Relaxed structures from a DFT study of these cases:
- an O vacancy with added H near the interface of orthorhombic Hf0.5Zr0.5O2(100) on amorphous SiO2
- an O vacancy near the interface of orthorhombic Hf0.5Zr0.5O2(100) on amorphous SiO2

They can include metastable forms and reference structures, such as a clean host or a free molecule. Learned potentials proposed many of the starting structures, and made any amorphous part.

A periodic cell (HHf25O173Si37Zr25, charge +3), relaxed in r2SCAN:
261
Lattice="11.3069 0 0 0.0483 11.343 0 0 0 25.8547" pbc="T T T"
O 8.628 5.88 0.042
O 9.651 7.98 0.024
O 11.182 10.267 0.032
O 6.729 1.061 0.137
O 2.841 6.008 0.187
O 4.918 7.644 0.211
O 9.298 1.88 0.275
O 7.239 8.803 0.272
O 4.86 4.112 0.419
O 0.291 6.745 0.355
O 2.445 10.913 0.362
Zr 2.437 1.833 0.909
Zr 9.103 4.08 0.936
Hf 1.065 4.929 0.864
Hf 3.54 9.272 0.999
Zr 11.274 8.595 1.173
Zr 6.825 10.681 1.232
Hf 5.916 2.759 1.318
Zr 4.623 5.849 1.273
Hf 10.47 0.597 1.404
Hf 8.217 7.391 1.439
O 8.797 10.721 1.729
O 4.254 1.589 1.772
O 10.907 3.708 1.838
O 6.551 6.211 1.921
O 1.846 8.449 1.899
O 7.678 3.321 2.409
O 2.045 3.427 2.429
O 5.324 10.103 2.403
O 0.939 1.089 2.456
O 4.173 7.922 2.647
O 9.92 7.906 2.579
O 6.491 1.018 2.713
O 3.265 5.602 2.73
O 8.834 5.616 2.723
O 11.041 10.229 2.682
O 5.304 3.994 3.036
O 0.711 6.121 2.999
O 7.486 8.68 2.986
O 9.794 1.621 3.083
O 3.011 10.732 3.056
Zr 4.592 0.526 3.59
Zr 0.304 2.836 3.578
Zr 2.408 7.348 3.59
Zr 7.005 5.086 3.658
Zr 9.271 9.701 3.688
Hf 7.949 1.797 3.945
Hf 5.632 8.639 3.933
Hf 3.436 4.074 4.03
Hf 1.254 10.88 3.973
Hf 10.327 6.261 4.051
O 3.484 1.998 4.467
O 10.349 4.194 4.533
O 1.244 8.792 4.537
O 8.09 11.103 4.504
O 5.949 6.588 4.632
O 0.502 1.282 5.039
O 5.067 10.372 5.039
O 7.342 3.535 5.065
O 9.56 8.081 5.066
O 2.798 5.842 5.186
O 3.932 8.125 5.232
O 6.172 1.331 5.304
O 1.691 3.575 5.268
O 10.721 10.342 5.278
O 8.557 5.759 5.59
O 9.155 1.906 5.725
O 4.765 4.318 5.721
O 0.245 6.531 5.733
O 6.963 8.905 5.656
O 2.458 11.089 5.733
Zr 2.315 1.788 6.287
Zr 9.205 3.856 6.273
Zr 4.515 6.418 6.251
Zr 0.111 8.58 6.285
Zr 6.875 10.961 6.266
Hf 8.123 7.579 6.522
Hf 10.398 0.546 6.601
Hf 5.887 2.894 6.643
Hf 3.683 9.742 6.615
Hf 1.406 5.16 6.695
H 6.959 5.469 6.683
O 4.163 1.728 7.159
O 1.97 8.596 7.158
O 8.692 10.811 7.185
O 10.932 4.151 7.258
O 6.577 6.143 7.27
O 0.816 1.103 7.614
O 9.847 7.704 7.667
O 5.442 10.325 7.679
O 7.673 3.732 7.813
O 3.212 5.663 7.757
O 4.36 8.017 7.8
O 11.007 10.14 7.857
O 6.606 1.282 7.961
O 1.981 3.396 7.968
O 9.763 1.878 8.319
O 7.516 8.595 8.277
O 5.162 3.837 8.42
O 0.857 6.316 8.377
O 3.095 10.854 8.408
Zr 2.578 7.498 8.904
Zr 4.795 0.73 8.983
Zr 0.186 2.882 8.984
Zr 9.17 9.748 8.951
Hf 1.23 10.818 9.151
Zr 6.562 5.066 9.305
Hf 10.387 6.467 9.319
Hf 5.718 8.822 9.282
Hf 8.004 1.965 9.375
Hf 3.351 4.077 9.4
O 5.64 6.756 9.665
O 1.215 8.767 9.667
O 10.394 4.438 9.832
O 8.29 0.008 9.938
O 0.676 1.238 10.115
O 3.583 2.03 10.064
O 8.436 5.981 10.22
O 2.751 5.88 10.329
O 9.694 8.183 10.261
O 5.186 10.551 10.283
O 10.734 10.422 10.393
O 3.913 8.324 10.517
O 7.382 3.662 10.558
O 6.245 1.497 10.651
O 1.649 3.582 10.668
O 7.156 9.056 10.833
O 4.934 4.488 10.884
O 9.343 2.264 11.065
O 0.069 6.595 11.091
O 2.205 10.841 11.148
Zr 9.132 4.325 11.496
Zr 4.435 6.561 11.49
Zr 0.222 8.751 11.524
Zr 2.209 1.55 11.561
Hf 10.082 0.457 11.712
Zr 6.784 11.006 11.718
Hf 8.293 7.614 11.793
Hf 1.298 5.297 11.949
O 6.419 6.508 12.091
Hf 5.962 3.067 12.179
O 1.937 8.258 12.298
Hf 3.384 9.637 12.402
O 0.328 1.52 12.641
O 10.908 4.032 12.558
O 8.507 11.238 12.594
O 3.087 5.829 12.897
O 8.795 5.857 12.926
O 9.932 8.229 12.881
O 3.508 0.858 12.966
O 11.014 10.366 12.997
O 5.278 10.393 13.141
O 6.11 1.31 13.179
O 4.666 7.844 13.194
O 1.917 3.315 13.297
O 7.482 3.861 13.267
O 7.352 8.412 13.434
Si 0.308 2.901 13.469
O 4.486 3.439 13.472
Si 6.176 7.354 13.538
Si 4.852 0.496 13.841
O 0.873 5.881 13.841
Si 7.867 5.223 14.149
Si 10.369 9.292 14.067
O 2.725 9.897 14.238
Si 3.187 3.518 14.417
Si 2.354 6.144 14.403
O 6.558 6.136 14.568
O 0.358 8.696 14.806
O 11.047 2.686 14.903
O 2.962 4.888 15.227
O 2.618 7.472 15.241
Si 1.905 8.935 15.242
O 9.228 9.608 15.153
O 4.797 0.663 15.448
O 2.89 2.315 15.446
O 8.759 5.041 15.459
O 0.379 0.28 15.994
Si 11.063 1.747 16.232
Si 4.111 1.822 16.398
O 5.043 3.161 16.518
O 9.559 7.371 16.462
O 9.505 1.552 16.594
Si 9.223 8.952 16.665
O 1.794 9.54 16.744
Si 9.445 5.788 16.752
O 10.824 5.003 17.069
Si 0.562 10.497 17.186
O 0.547 2.615 17.337
O 7.488 3.081 17.27
O 7.787 9.137 17.431
O 10.463 9.694 17.415
Si 6.037 3.588 17.738
Si 8.671 2.159 17.84
O 3.664 1.389 17.887
Si 11.072 3.792 18.142
O 6.094 5.161 18.137
O 8.627 5.575 18.105
O 0.89 11.319 18.534
O 8.023 0.934 18.651
O 9.707 3.083 18.69
Si 7.058 8.907 18.903
O 5.561 2.743 19.027
Si 7.331 5.808 19.01
O 5.44 9.04 19.173
O 7.307 7.376 19.313
Si 4.258 1.844 19.352
O 0.64 4.3 19.369
O 1.222 6.89 19.706
O 7.763 9.96 19.905
Si 8.415 0.066 19.954
Si 0.286 10.942 19.988
O 10.042 11.265 20.039
O 4.73 0.535 20.145
O 0.505 9.365 20.126
O 3.286 2.658 20.379
O 7.47 5.043 20.421
Si 1.126 5.423 20.389
O 3.049 8.718 20.398
Si 1.517 8.223 20.586
Si 4.657 8.774 20.591
O 2.599 5.099 20.941
O 0.947 0.445 21.147
O 7.964 0.897 21.238
O 5.065 4.38 21.163
O 5.15 7.417 21.339
Si 3.561 3.912 21.401
Si 4.688 0.138 21.718
Si 6.565 4.604 21.682
O 0.147 5.501 21.686
O 5.038 9.907 21.694
O 1.085 7.909 22.129
O 7.17 3.241 22.279
O 3.255 0.412 22.361
Si 7.22 1.645 22.415
Si 1.685 0.64 22.544
O 5.746 1.006 22.579
O 6.469 5.747 22.836
Si 0.424 6.602 22.84
Si 5.437 6.995 22.873
O 3.397 3.664 23.01
O 1.398 2.115 23.156
O 4.06 6.668 23.662
O 10.372 6.776 23.703
O 6.161 8.189 23.735
O 1.23 10.903 23.664
O 8.105 1.385 23.762
O 1.562 6.168 23.906
Si 2.528 2.838 24.089
Si 2.793 6.918 24.655
O 3.335 1.739 24.957
Si 7.928 1.894 25.248
O 2.612 8.449 25.174
Si 5.878 8.652 25.229
Si 1.136 11.089 25.24
Si 10.157 6.432 25.278
O 1.872 3.569 25.452
O 10.65 4.766 25.49
O 7.43 3.394 25.628
O 5.208 10.084 25.62
O 0.594 1.217 25.78

A periodic cell (HHf25O173Si37Zr25, charge +1), relaxed in r2SCAN:
261
Lattice="11.3069 0 0 0.0483 11.343 0 0 0 25.8547" pbc="T T T"
O 9.677 8.006 0.008
O 11.18 10.293 0.035
O 6.731 1.079 0.157
O 2.864 6.024 0.179
O 4.94 7.659 0.215
O 9.303 1.898 0.291
O 0.324 6.783 0.333
O 7.258 8.846 0.262
O 4.866 4.122 0.413
O 2.443 10.931 0.374
Zr 2.432 1.855 0.947
Zr 9.112 4.125 0.946
Hf 1.082 4.968 0.917
Hf 3.558 9.304 1.032
Zr 11.288 8.624 1.18
Zr 4.638 5.855 1.291
Zr 6.835 10.707 1.268
Hf 10.468 0.628 1.438
Hf 5.914 2.783 1.353
Hf 8.233 7.416 1.41
O 8.802 10.745 1.744
O 4.258 1.599 1.782
O 10.915 3.701 1.83
O 6.589 6.213 1.863
O 1.859 8.463 1.877
O 7.692 3.337 2.433
O 2.036 3.434 2.437
O 5.332 10.104 2.414
O 0.942 1.108 2.47
O 8.886 5.629 2.619
O 4.175 7.932 2.637
O 9.921 7.94 2.567
O 6.494 1.04 2.744
O 3.236 5.605 2.698
O 11.047 10.252 2.686
O 0.708 6.139 2.947
O 5.299 4.029 3.014
O 7.493 8.68 2.981
O 3.017 10.738 3.046
O 9.788 1.632 3.118
Zr 4.606 0.524 3.623
Zr 0.278 2.865 3.616
Zr 7.051 5.121 3.628
Zr 2.422 7.363 3.587
Zr 9.281 9.721 3.717
Hf 7.947 1.83 4.024
Hf 3.439 4.084 4.031
Hf 10.327 6.308 4.02
Hf 5.656 8.61 3.959
Hf 1.262 10.904 3.987
O 3.494 2.001 4.464
O 10.335 4.252 4.514
O 5.82 6.538 4.505
O 1.234 8.804 4.5
O 8.093 11.113 4.524
O 0.509 1.304 5.049
O 5.075 10.356 5.045
O 7.29 3.586 5.078
O 2.744 5.845 5.144
O 9.583 8.112 5.07
O 1.685 3.578 5.244
O 3.905 8.13 5.22
O 6.185 1.316 5.338
O 8.461 5.838 5.326
O 10.726 10.394 5.278
O 4.693 4.285 5.733
O 0.19 6.531 5.73
O 6.952 8.823 5.686
O 2.469 11.092 5.732
O 9.155 2.002 5.778
Zr 4.447 6.409 6.245
Zr 2.312 1.817 6.303
Zr 9.149 4.06 6.302
H 6.811 5.565 6.343
Zr 0.112 8.64 6.276
Zr 6.867 10.913 6.292
Hf 10.377 0.625 6.626
Hf 8.205 7.514 6.598
Hf 3.67 9.72 6.626
Hf 5.859 2.892 6.689
Hf 1.358 5.147 6.691
O 6.465 6.138 7.047
O 1.961 8.557 7.132
O 4.151 1.726 7.189
O 10.954 4.016 7.203
O 8.697 10.804 7.171
O 0.835 1.131 7.624
O 7.657 3.537 7.744
O 3.152 5.667 7.71
O 9.927 7.892 7.66
O 5.428 10.264 7.685
O 4.329 7.976 7.815
O 11.044 10.206 7.846
O 6.567 1.204 7.985
O 2.003 3.397 7.953
O 7.525 8.561 8.313
O 9.775 1.761 8.426
O 5.243 3.918 8.444
O 0.773 6.274 8.37
O 3.081 10.815 8.393
Zr 2.53 7.45 8.899
Zr 9.219 9.755 8.926
Zr 4.78 0.666 8.992
Zr 0.198 2.884 8.988
Zr 6.994 5.213 9.032
Hf 10.214 6.422 9.193
Hf 1.232 10.833 9.167
Hf 5.719 8.735 9.3
Hf 7.965 1.945 9.38
Hf 3.445 4.041 9.371
O 5.711 6.632 9.632
O 1.221 8.775 9.653
O 10.29 4.353 9.808
O 3.535 1.976 10.002
O 8.285 11.292 9.956
O 0.628 1.216 10.148
O 9.626 8.161 10.239
O 2.746 5.838 10.273
O 5.163 10.483 10.286
O 8.446 5.981 10.42
O 10.723 10.387 10.389
O 7.333 3.705 10.467
O 3.915 8.22 10.515
O 1.607 3.556 10.649
O 6.206 1.471 10.651
O 7.061 8.972 10.919
O 11.308 6.54 11.041
O 4.692 4.318 11.065
O 2.267 10.846 11.139
O 9.202 2.212 11.17
Zr 2.2 1.56 11.549
Zr 9.086 4.288 11.542
Zr 4.469 6.423 11.453
Zr 0.166 8.669 11.469
Hf 10.057 0.428 11.709
Zr 6.769 10.977 11.709
Hf 8.272 7.584 11.85
Hf 1.265 5.288 11.882
O 6.41 6.419 12.138
Hf 5.928 3.06 12.155
O 1.877 8.221 12.274
Hf 3.387 9.531 12.327
O 10.901 4.006 12.543
O 8.507 11.117 12.592
O 0.309 1.496 12.659
O 3.051 5.823 12.86
O 9.918 8.207 12.898
O 3.512 0.993 12.976
O 8.8 5.837 13.015
O 11.024 10.341 12.974
O 5.205 10.399 13.119
O 6.123 1.28 13.169
O 4.64 7.786 13.166
O 1.928 3.298 13.292
O 7.475 3.837 13.259
Si 0.317 2.893 13.456
O 7.312 8.336 13.516
O 4.559 3.432 13.604
Si 6.13 7.283 13.561
Si 4.828 0.514 13.815
O 0.836 5.875 13.798
Si 10.371 9.292 14.047
Si 7.831 5.188 14.174
O 2.717 9.88 14.171
Si 3.19 3.521 14.42
Si 2.316 6.139 14.352
O 6.502 6.068 14.609
O 0.342 8.707 14.828
O 11.066 2.708 14.907
O 2.92 4.9 15.207
O 2.59 7.465 15.205
Si 1.907 8.94 15.195
O 9.236 9.613 15.15
O 4.779 0.675 15.436
O 2.874 2.349 15.493
O 8.701 5.004 15.512
O 0.383 0.293 15.987
Si 11.082 1.765 16.224
Si 4.113 1.832 16.396
O 9.546 7.361 16.463
O 9.525 1.57 16.607
O 5.059 3.16 16.553
Si 9.242 8.95 16.651
O 1.824 9.56 16.704
Si 9.431 5.776 16.754
O 10.82 5.001 17.065
Si 0.584 10.497 17.161
O 0.561 2.62 17.346
O 7.505 3.079 17.314
O 7.817 9.152 17.445
O 10.489 9.683 17.407
Si 6.05 3.586 17.764
O 3.684 1.393 17.898
Si 8.699 2.164 17.861
Si 11.09 3.802 18.14
O 8.653 5.58 18.139
O 6.112 5.161 18.164
O 0.904 11.322 18.517
O 8.063 0.935 18.679
O 9.734 3.087 18.713
Si 7.094 8.918 18.912
Si 7.35 5.813 19.028
O 5.578 2.746 19.061
O 5.478 9.065 19.189
O 7.324 7.385 19.32
Si 4.269 1.848 19.363
O 0.666 4.323 19.359
O 1.271 6.904 19.7
O 7.807 9.958 19.925
Si 8.453 0.068 19.982
Si 0.326 10.953 19.982
O 0.547 9.375 20.107
O 10.08 11.271 20.07
O 4.731 0.535 20.158
O 3.304 2.663 20.399
O 7.486 5.06 20.445
Si 1.16 5.438 20.384
O 3.088 8.732 20.405
Si 1.555 8.237 20.582
Si 4.695 8.792 20.607
O 2.629 5.105 20.937
O 0.997 0.45 21.141
O 5.085 4.381 21.196
O 7.992 0.892 21.269
Si 3.578 3.916 21.427
O 5.191 7.435 21.35
Si 4.7 0.153 21.735
Si 6.585 4.616 21.706
O 0.179 5.524 21.677
O 5.067 9.924 21.712
O 1.103 7.933 22.117
O 7.204 3.252 22.284
O 3.272 0.419 22.385
Si 7.243 1.656 22.438
Si 1.701 0.659 22.561
O 5.761 1.032 22.58
Si 0.457 6.623 22.839
O 6.497 5.764 22.852
Si 5.465 7.016 22.892
O 3.398 3.678 23.03
O 1.409 2.14 23.153
O 4.085 6.681 23.659
O 10.402 6.791 23.69
O 6.178 8.216 23.746
O 1.227 10.934 23.677
O 8.109 1.4 23.791
O 1.603 6.195 23.886
Si 2.525 2.859 24.122
Si 2.822 6.944 24.665
O 3.323 1.746 24.97
O 2.649 8.477 25.162
Si 5.886 8.682 25.245
Si 7.93 1.915 25.281
Si 10.185 6.457 25.273
Si 1.136 11.119 25.26
O 1.878 3.596 25.475
O 10.677 4.799 25.511
O 7.436 3.417 25.644
O 5.211 10.11 25.629
O 0.595 1.245 25.794
O 8.643 5.911 25.84

A periodic cell (HHf25O173Si37Zr25, charge -1), relaxed in r2SCAN:
261
Lattice="11.3069 0 0 0.0483 11.343 0 0 0 25.8547" pbc="T T T"
O 9.697 8.003 0.013
O 11.202 10.264 0.039
O 6.733 1.078 0.161
O 2.883 6.012 0.158
O 4.949 7.661 0.241
O 7.27 8.853 0.249
O 9.314 1.889 0.276
O 0.359 6.794 0.306
O 4.896 4.141 0.394
O 2.457 10.929 0.372
Zr 9.12 4.136 0.943
Zr 2.415 1.853 0.959
Hf 1.103 4.994 0.972
Hf 3.565 9.325 1.103
Zr 11.318 8.606 1.21
Zr 4.647 5.853 1.314
Zr 6.84 10.704 1.285
Hf 10.469 0.616 1.438
Hf 5.91 2.797 1.365
Hf 8.238 7.42 1.408
O 8.805 10.753 1.732
O 4.255 1.612 1.764
O 10.918 3.697 1.819
O 6.592 6.234 1.894
O 1.888 8.44 1.886
O 7.691 3.337 2.425
O 2.017 3.422 2.429
O 5.325 10.085 2.409
O 0.944 1.098 2.452
O 8.909 5.623 2.57
O 9.917 7.94 2.559
O 6.484 1.037 2.741
O 3.184 5.596 2.651
O 4.19 7.904 2.692
O 11.044 10.245 2.69
O 0.696 6.138 2.927
O 5.286 4.067 3
O 7.492 8.697 2.959
O 3.021 10.722 3
O 9.791 1.633 3.097
Zr 4.604 0.525 3.625
Zr 0.253 2.864 3.626
Zr 7.096 5.129 3.653
Zr 2.455 7.329 3.67
Zr 9.273 9.714 3.738
Hf 7.953 1.833 4.026
Hf 3.406 4.095 4.023
Hf 10.313 6.32 4.027
Hf 5.663 8.602 4
Hf 1.271 10.898 3.985
O 3.458 1.984 4.414
O 10.314 4.255 4.503
O 1.274 8.813 4.496
O 8.107 11.141 4.516
O 5.893 6.519 4.58
O 0.514 1.291 5.021
O 9.605 8.113 5.043
O 5.074 10.359 5.018
O 7.306 3.576 5.059
O 2.742 5.831 5.13
O 1.656 3.569 5.227
O 8.465 5.87 5.225
O 6.184 1.343 5.329
O 4.005 8.069 5.292
O 10.73 10.4 5.269
O 7.03 8.896 5.638
O 9.185 2.041 5.75
O 4.567 4.183 5.727
O 0.195 6.528 5.717
O 2.49 11.088 5.706
Zr 2.333 1.816 6.285
Zr 9.105 4.116 6.302
Zr 0.086 8.643 6.27
Zr 6.86 10.949 6.299
Zr 4.738 6.284 6.375
Hf 10.381 0.659 6.609
Hf 8.108 7.514 6.62
Hf 3.655 9.662 6.605
Hf 5.878 2.96 6.687
Hf 1.401 5.15 6.667
H 6.366 5.169 6.878
O 1.923 8.557 7.127
O 4.152 1.733 7.166
O 10.942 4.001 7.165
O 8.707 10.87 7.161
O 0.846 1.146 7.591
O 5.411 10.219 7.618
O 3.183 5.643 7.733
O 9.915 7.971 7.651
O 7.715 3.374 7.785
O 8.705 5.741 7.8
O 11.069 10.237 7.821
O 1.992 3.402 7.94
O 4.23 7.994 7.899
O 6.542 1.154 7.978
O 0.751 6.266 8.346
O 7.573 8.664 8.325
O 9.794 1.723 8.446
O 3.074 10.821 8.369
O 5.228 3.855 8.501
Zr 6.907 5.216 8.821
Zr 2.499 7.433 8.898
Zr 9.263 9.791 8.881
Zr 4.753 0.647 8.951
Zr 0.171 2.894 8.951
Hf 1.241 10.845 9.147
Hf 10.188 6.44 9.169
Hf 5.73 8.65 9.221
Hf 7.933 1.947 9.37
Hf 3.403 4.047 9.376
O 5.618 6.553 9.653
O 1.214 8.79 9.659
O 10.282 4.372 9.799
O 3.514 1.959 9.993
O 8.305 11.288 9.993
O 0.654 1.227 10.11
O 9.608 8.189 10.234
O 5.202 10.444 10.191
O 2.704 5.839 10.29
O 8.407 6.011 10.382
O 10.735 10.412 10.375
O 7.279 3.729 10.456
O 6.184 1.459 10.632
O 1.587 3.564 10.639
O 3.891 8.212 10.583
O 7.005 8.926 10.938
O 11.291 6.563 11.009
O 4.615 4.29 11.098
O 2.281 10.843 11.14
O 9.167 2.229 11.151
Zr 0.13 8.689 11.447
Zr 2.181 1.566 11.525
Zr 9.023 4.313 11.485
Zr 4.444 6.407 11.47
Hf 9.974 0.428 11.675
Zr 6.734 10.947 11.659
Hf 8.242 7.578 11.824
Hf 1.218 5.294 11.862
Hf 5.908 3.061 12.114
O 6.386 6.401 12.151
O 1.81 8.227 12.313
Hf 3.351 9.491 12.312
O 10.858 4.015 12.512
O 0.257 1.499 12.619
O 8.455 11.104 12.6
O 2.99 5.825 12.865
O 9.891 8.205 12.893
O 3.47 1.032 12.993
O 8.778 5.832 12.998
O 10.976 10.357 12.958
O 6.092 1.278 13.141
O 5.149 10.406 13.075
O 4.615 7.755 13.216
O 1.89 3.294 13.278
O 7.452 3.824 13.258
Si 0.273 2.895 13.407
O 7.296 8.316 13.533
O 4.547 3.444 13.619
Si 6.116 7.264 13.571
Si 4.795 0.523 13.781
O 0.773 5.871 13.796
Si 10.33 9.306 14.022
Si 7.817 5.175 14.152
O 2.702 9.869 14.187
Si 2.252 6.134 14.347
Si 3.159 3.524 14.394
O 6.498 6.051 14.624
O 0.29 8.748 14.845
O 11.04 2.717 14.874
O 9.195 9.629 15.135
O 2.862 4.893 15.2
O 2.51 7.451 15.226
Si 1.866 8.944 15.192
O 4.764 0.675 15.415
O 2.855 2.36 15.491
O 8.703 5.002 15.494
O 0.366 0.31 15.971
Si 11.074 1.788 16.191
Si 4.101 1.834 16.369
O 5.059 3.153 16.549
O 9.517 7.376 16.464
O 9.521 1.592 16.6
Si 9.211 8.968 16.627
Si 9.413 5.786 16.73
O 1.782 9.568 16.712
O 10.811 5.033 17.064
Si 0.545 10.516 17.145
O 0.554 2.649 17.313
O 7.503 3.081 17.332
O 7.784 9.166 17.428
O 10.443 9.713 17.399
Si 6.04 3.582 17.759
O 3.678 1.399 17.883
Si 8.71 2.176 17.863
Si 11.093 3.824 18.121
O 8.633 5.579 18.117
O 6.092 5.159 18.158
O 0.794 0.021 18.499
O 8.098 0.936 18.685
O 9.745 3.103 18.71
Si 7.079 8.924 18.896
Si 7.335 5.815 19.01
O 5.57 2.745 19.06
O 5.466 9.072 19.19
Si 4.256 1.85 19.349
O 0.674 4.337 19.342
O 7.31 7.388 19.297
O 1.292 6.91 19.689
O 7.798 9.957 19.913
Si 8.451 0.063 19.992
O 0.577 9.385 20.044
Si 0.321 10.961 19.976
O 4.712 0.534 20.145
O 10.072 11.241 20.132
O 3.299 2.666 20.393
O 7.474 5.07 20.431
Si 1.172 5.446 20.375
O 3.096 8.736 20.429
Si 1.557 8.247 20.572
Si 4.703 8.802 20.621
O 2.642 5.107 20.92
O 1.005 0.444 21.136
O 5.086 4.368 21.211
O 7.965 0.887 21.268
Si 3.573 3.912 21.434
O 5.212 7.45 21.358
Si 4.692 0.17 21.729
Si 6.587 4.624 21.705
O 0.192 5.538 21.665
O 5.085 9.945 21.71
O 1.059 7.964 22.091
O 7.228 3.264 22.269
O 3.264 0.418 22.376
Si 7.236 1.668 22.443
Si 1.693 0.66 22.569
O 5.74 1.075 22.561
O 6.51 5.776 22.843
Si 0.459 6.64 22.835
Si 5.474 7.027 22.907
O 3.372 3.68 23.029
O 1.395 2.144 23.144
O 4.097 6.682 23.657
O 10.405 6.789 23.684
O 1.227 10.927 23.674
O 8.093 1.4 23.79
O 1.629 6.231 23.85
O 6.175 8.228 23.759
Si 2.503 2.862 24.138
Si 2.835 6.962 24.676
O 3.305 1.74 24.957
O 2.674 8.491 25.163
Si 7.931 1.912 25.292
Si 10.197 6.462 25.278
Si 5.88 8.689 25.266
Si 1.147 11.1 25.267
O 1.868 3.598 25.487
O 10.69 4.817 25.524
O 7.444 3.418 25.634
O 5.212 10.117 25.64
O 0.593 1.228 25.777
O 8.639 5.918 25.814
